| Compound | Case | Method | Remark | ⁶⁷Zn NQCC (C_Q) [MHz] | Electric field gradient asymmetry parameter |
|---|---|---|---|---|---|
| amorphous ternary oxide containing gallium and zinc in a mole ratio of 1 to 5 | Zn atom (bonded to 4 O; 3.57 Å from the defect) at an O vacancy (charge 0; the missing O was bonded to 1 Ga and 2 Zn; nearest metals Ga at 1.5 Å, Zn at 1.5 Å, Zn at 2.2 Å, Zn at 3.2 Å and Zn at 3.6 Å) | r2SCAN meta-GGA | such values missed their lab check; a learned potential made the glass | 18.8 | 0.25 |
| amorphous ternary oxide containing gallium and zinc in a mole ratio of 1 to 2 | Zn atom (bonded to 3 O and 1 H; to 4 O without the defect; 1.75 Å from the defect) at interstitial H (charge -1; as H on metal; nearest metals Zn at 1.6 Å, Zn at 1.8 Å, Ga at 3.2 Å, Ga at 3.4 Å and Zn at 3.5 Å) | r2SCAN meta-GGA | such values missed their lab check; a learned potential made the glass; usually not the lowest form at this charge; includes a lasting rearrangement of the glass | 44.3 | 0.53 |
| amorphous In-Ga-Zn oxide (In:Ga:Zn = 1:3:6) | Zn atom (neighbours O at 1.96, 1.98, 1.98 and 2.09 Å; nearest metal Zn at 2.71 Å; 2.54 Å from the defect) at an O vacancy (charge +2; the missing O was bonded to 2 Ga and 2 Zn; nearest metals Zn at 2.1 Å, Ga at 2.5 Å, Zn at 2.5 Å, Ga at 3.3 Å and Ga at 3.3 Å) | r2SCAN meta-GGA | such values missed their lab check; a learned potential made the glass; includes a lasting rearrangement of the glass | 14.0 | 0.53 |
| amorphous In-Ga-Zn-O (In:Ga:Zn = 2:1:3) | Zn atom (bonded to 3 O; to 4 O without the defect; 1.77 Å from the defect) at an O vacancy (charge 0; the missing O was bonded to 2 In and 2 Zn; nearest metals In at 1.6 Å, Zn at 1.8 Å, In at 2.3 Å, Zn at 2.5 Å and Zn at 3.4 Å) | r2SCAN meta-GGA | such values missed their lab check; a learned potential made the glass | 25.3 | 0.68 |